First-principles data

Formula, System, Method, Remark, "Energy of reaction of ½N2 with the oxygen vacancy of charge 0 to give a filled site of charge -1 (Fermi level at the bottom of the conduction band, negative if energetically favourable) [eV]", "Energy of reaction of ½N2 with the oxygen vacancy of charge +2 to give a filled site of charge -1 (Fermi level at the bottom of the conduction band, negative if energetically favourable) [eV]"
N on O's site in amorphous InGaZnO4 of low density (4.75 g/cm³), "at an O site originally bonded to Ga at 1.83 Å, Zn at 2.00 Å, In at 2.06 Å", r2SCAN, "a learned potential made the glass; not checked against measurements, and a related check on crystals missed; one site in one model", 0.17, -0.32